Simulation summary

rutile GeO₂(100) surface in P4₂/mnm, d_slab = 9.0 Å / PBE / surface energy per unit area: 0.82 J/m²
PdNi(10-10) surface in R-3m, d_slab = 5.3 Å / CHGNet 0.3.0 (machine-learned potential) / surface energy per unit area: 1.38 J/m²
HfZrN₂(11-20) surface in P-6m2, d_slab = 4.7 Å / PET-OMat-S (machine-learned potential) / surface energy per unit area: 2.00 J/m²
AgIn(11-20) surface in P3m1, d_slab = 8.2 Å / PBE / surface energy per unit area: 0.38 J/m²
Ni₂InBi(100) surface in Pmn2₁, d_slab = 6.0 Å / PBEsol / surface energy per unit area: 1.10 J/m²
Cd₃Zn₂S₂Se₃(010) surface in Cm, d_slab = 4.2 Å / PBEsol (remark: doubtful: it includes the strain energy of another functional's geometry) / surface energy per unit area: 0.37 J/m²
KSbS₂(001) surface in C2/c, d_slab = 8.9 Å / PBE+D3(BJ) (remark: doubtful: it includes the strain energy of another functional's geometry) / surface energy per unit area: 0.30 J/m²
IrGe in Pnma, (010) surface, 5.3 Å film / r²SCAN / surface energy per unit area: 1.75 J/m²
β-GaN(110) surface, d_slab = 9.5 Å / PET-OMat-S+D3(BJ) (machine-learned potential) / surface energy per unit area: 2.14 J/m²
Ba₂PbAs₂(100) surface in Cmc2₁, d_slab = 4.5 Å / PBEsol / surface energy per unit area: 0.40 J/m²
tetragonal MgF₂(001) surface, d_slab = 4.6 Å / rVV10 (remark: doubtful: it includes the strain energy of another functional's geometry) / surface energy per unit area: 1.27 J/m²
MgInAlO₄(11-20) surface in R3m, d_slab = 8.2 Å / SevenNet-l3i5 (machine-learned potential) / surface energy per unit area: 1.14 J/m²